We ran DFT (r2SCAN) on monoclinic lanthanum orthovanadate and found that its E_f is -3.29 eV/atom. We ran r2SCAN+rVV10 on Li2Mg3Al2Te2Se5 (P-3m1, trigonal) and found that its E_f is -1.14 eV/atom. When Sr2ZnGe (P21/m) is calculated with DFT (r2SCAN), the E_f is -0.52 eV/atom. When CaY4Bi5 (I4/m) is calculated with DFT (r2SCAN), the E_f is -1.07 eV/atom. We ran DFT (r2SCAN) on Sc3Ti5N5 (scandium titanium nitride) (C2/m, monoclinic) and found that its E_f is -1.63 eV/atom. When K2Pb2O3 (I213) is calculated with r2SCAN+rVV10, the E_f is -1.45 eV/atom. We ran DFT (r2SCAN) on sodium monophosphide (P212121, orthorhombic) (no spin) and found that its E_f is -0.51 eV/atom. When CoNi24Bi15S16 (cobalt nickel bismuth sulfide) (Pm, monoclinic) is calculated with r2SCAN+rVV10, the E_f is -0.30 eV/atom.